Within HSE, cubic Ba2ScVO6 (Fm-3m) is found to have a calculated minimum direct band gap of 2.805 eV.